Computed values

With RPBE on r2SCAN geometries, we obtain for a vanadium atom occupying a silicon lattice site in cubic RuSi [Pm3̄m] a magnetic moment of V of 0 μB.